Simulation summary

optB88-vdW run on ilmenite (iron titanium trioxide) finished: formation energy per atom = -2.47 eV per atom [lab value: formation enthalpy -1246.4 kJ/mol (298 K)]
LAK run on Ca3WO6 (tricalcium tungstate) (P21/c) finished: formation energy per atom = -3.09 eV per atom [lab value: formation enthalpy -2933 kJ/mol (298 K)]
BEEF-vdW run on Cs2SnP2Se6 (P21/c) finished: formation energy per atom = -0.64 eV per atom
HSEsol run on diaspore (aluminium oxide hydroxide) finished: formation energy per atom = -2.50 eV per atom [lab value: formation enthalpy -1000.6 kJ/mol (diaspore, 298 K, calorimetry)]